DFT results

RbKAuAs [Ama2] by GGA-PBEsol -> formation energy per atom -0.5 eV/atom
MgCd2ZnO4 [R3m], +3.6% shear strain between [0001] and [11-20] by MACE-MPA-0 (machine-learned potential) -> total energy per atom referenced to zero strain 0.964 meV per atom, shear stress τ 0.590 GPa